DFT results

compound & system & functional & remark & result \\
\hline
a-SrTiO$_3$ & reaction Sr-O + HF → Sr-F + H-O of one molecule with one Sr-O bond, at one 2.65 Å bond picked as typical, with the attacked Sr bonded to 7 O, and the leaving O to 1 Ti and 3 Sr at angles of 101°, 116° and 125° to the bond & PBE0-D3(BJ) on r²SCAN+rVV10 geometries & a learned potential made the glass & theoretical Γ-point band gap of the cell before the molecule is introduced 5.25 eV \\
fluorine-assisted abstraction NH$_3$* + F* → NH$_2$* + HF* on Ir(211) precovered with 12.8 F per nm² & 1.09 nm² cell & optB88-vdW//rev-vdW-DF2 & the same calculation in rev-vdW-DF2 missed its lab check on clean surfaces' barriers; the layer rearranges into a higher form than its reference, and a lower one may exist & barrier height from the separately adsorbed reactants 1.30 eV \\